First-principles data

Mg3ZnTe4 (P-43m), (111) plane strained biaxially by +4.5%, remaining dimensions unchanged by r2SCAN meta-GGA → calculated smallest direct gap 1.980 eV
ZrTiSnSe6 (P3m1) by HSE06+D3(BJ) → calculated smallest direct gap 0.843 eV
RbNaCdSe2 (I-4m2) by HSE06 hybrid DFT → calculated smallest direct gap 2.047 eV
GaAl2P3 (P3m1), (0001) plane strained biaxially by -3.6%, remaining dimensions unchanged by DFT (PBEsol) → calculated smallest direct gap 2.435 eV
Cd3ZnSTe3 (P3m1) by DFT (PBEsol) → calculated smallest direct gap 0.264 eV
LiAsF6 (C2/m) by TASK → calculated smallest direct gap 7.693 eV
Na2SrGeBr6 (R3) by HSE06 hybrid DFT → calculated smallest direct gap 4.550 eV
chalcopyrite MgGeAs2, external pressure of 2 GPa by HISS+SOC → calculated smallest direct gap 1.985 eV
F (P63/m) by GW (G₀W₀@PBEsol) → calculated smallest direct gap 11.12 eV
ZnO (F-43m) by GW (G₀W₀@LDA) → calculated smallest direct gap 2.271 eV [observed: band gap 3.27 eV (zinc blende)]
In7As5Sb2 (I-4m2) by CAM-B3LYP (remark: doubtful: the k-mesh, or the interpolation on it, may be too coarse) → calculated smallest direct gap 3.353 eV
Mg2Cd3Se5 (I-4m2) by r2SCAN meta-GGA → calculated smallest direct gap 1.788 eV
Rb3LaCl6 (C2/m) by DD-RSH-CAM → calculated smallest direct gap 8.884 eV
Pb4Cd2Se3Te3 (Cm) by HSE06 hybrid DFT → calculated smallest direct gap 1.222 eV, hole effective mass (harmonic mean over directions) 0.203 m_0
GePtS2Se2 (Imm2) by optB88-vdW → calculated smallest direct gap 0.491 eV
Au2AsPO8 (C2) by DD-RSH-CAM → calculated smallest direct gap 5.408 eV